formula, space group, system, functional, result
orthorhombic TaRhP (tantalum rhodium phosphide), Pnma, -, vdW-DF2, density of states within about 0.4 eV of the Fermi level 0.579 states/eV per atom
(11-20)-oriented rhombohedral Co-Ni-Cu compound CoNiCu3 surface, R3m, slab thickness = 6.2 Å, HISS, calculated band gap 0.00 eV